| Crystal | Symmetry | Method | Total energy with respect to the NaCl-type structure [meV/atom] |
|---|---|---|---|
| strontium oxide | Pm$\bar{3}$m | LDA | 351.7 |
| SrTe | P63/mmc | r²SCAN | 63.38 |